Simulation summary

At the r2SCAN meta-GGA level, Al3Au4SnSr2 in P-4m2 shows a real part of the dielectric constant at a wavelength of 633 nm of -17 and an imaginary part of the dielectric function at 633 nm of 19.

According to r2SCAN+rVV10, CsCuScTe3 in P21/m has a first-neighbor distance r(Cu–Te) of 2.59 Å, a first-neighbor distance r(Sc–Te) of 2.89 Å and a first-neighbor distance r(Cs–Te) of 3.77 Å.

At the r2SCAN+U shifted to the HSE06 gap level, Sr2NiTeO6 in P21/c shows a direct absorption onset at α = 1 μm⁻¹ of 4.36 eV, a calculated onset energy in excess of the band gap Eg of 0.53 eV, a direct absorption onset at α = 10 μm⁻¹ of 4.77 eV, an absorption coefficient at 589 nm from direct transitions of 0.00 per μm and an ideal solar cell efficiency for a 0.5 μm thick absorber with direct absorption only of 0.0 %.

According to r2SCAN+rVV10, NbTe2 in P63/mmc has a bare Drude plasma energy of 1.50 eV, a lowest unscreened intraband plasma energy over electric-field directions of 1.04 eV, a lowest-energy plasmon of 6.93 eV, a solar absorptance αs (opaque) of 63 %, a daylight transmission at 10 nm thickness of 37 % and a width of the photon-energy range with hyperbolic dispersion of 0.00 eV.

According to r2SCAN meta-GGA, NbNi7Pt4 in P-1 has a μ0M of 0.35 T and a spin polarization at the Fermi level of -51 %.

At the r2SCAN meta-GGA level, Cu2GaGeY in P4/nmm shows a plasma frequency ωp of 5.44 eV, a Fermi-surface rms average of vF of 7.87 ×10⁵ m/s, an interconnect figure of merit ρλ of 13.8 ×10⁻¹⁶ Ω m², a minimum plasma energy ħω_p of 5.09 eV, a largest intraband plasma frequency of 5.60 eV and a resistivity–mean free path product along the best axis of 12.7 ×10⁻¹⁶ Ω m².

According to r2SCAN shifted to the HSE06 gap, In2S3 in Fddd has a refractive index na at 589 nm of 3.04, a refractive index at 589 nm for light polarized along b of 2.92 and a refractive index at 589 nm for light polarized along c of 2.94. As measured, In2S3 (γ, P-3m1) has a refractive index of 2.84 (300 K, Sb-doped).

At the r2SCAN meta-GGA level, LaO4Ta in I41/a shows an energy offset between the first and second valence bands of 0.00 eV.

At the r2SCAN+rVV10 level, C13H11CuN3O6 in P-1 shows a depth of the opposite-spin VBM below the overall VBM of 0.22 eV and a CBM offset between the two spin channels of 0.64 eV.

According to r2SCAN meta-GGA, Ge2Pt4Y3 in C2/m has a width of the photon-energy range with hyperbolic dispersion of 0.00 eV and an interband ε2 averaged over 800–2500 nm of 39.

At the r2SCAN shifted to the HSE06 gap level, Ag2HfS3 in C2/m shows a n(589 nm) nearly ⊥ ab of 3.19, a refractive index at 589 nm for light polarized along b of 3.23 and a refractive index at 589 nm in a direction 9° from the a axis of 3.26.

According to r2SCAN+rVV10 shifted to the HSE06 gap, CsNdTe2 in R-3m (remark: 4f levels left out) has a calculated onset energy in excess of the band gap Eg of 0.75 eV, a direct absorption onset at α = 10 μm⁻¹ of 2.73 eV, an absorption coefficient at 589 nm from direct transitions of 0.00 per μm and an ideal solar cell efficiency for a 0.5 μm thick absorber with direct absorption only of 6.7 %.